Simulation summary

Calculations on Re2RuZn2P3 in P2/m, monoclinic with r2SCAN+rVV10 yield a net magnetic moment μ of 0.00 μB/atom.

Calculations on a (10-11) slab of WMoRe4C4 in P-6m2, hexagonal with r2SCAN yield a surface energy per unit area of 3.67 J/m2.

Calculations on NaGaSn in P6_3mc, hexagonal with r2SCAN+rVV10 yield a shear modulus μ of 33 GPa and an E of 78 GPa.

With r2SCAN, we obtain for a (110) slab of Sc3ZrIr4BiSb3 in P-43m, cubic a surface energy per unit area of 1.36 J/m2.